Calculated properties

formula & system & functional & remark & ΔE$_{rxn}$ of O vacancy filling (½F$_{2}$ reference, charge 0 → +1, E$_{F}$ = E$_{C}$, negative when favored) [eV] & ΔE$_{rxn}$ of O vacancy filling (½F$_{2}$ reference, charge +2 → +1, E$_{F}$ = E$_{C}$, negative when favored) [eV] \\
\hline
F on O's site in amorphous InGaZnO4 & at an O site originally bonded to Ga at 1.85 Å, Ga at 1.86 Å, Zn at 2.11 Å & HSE06 (relaxed in HSE06) & a learned potential made the glass; not checked against measurements; one site in one model & -4.40 & -4.66 \\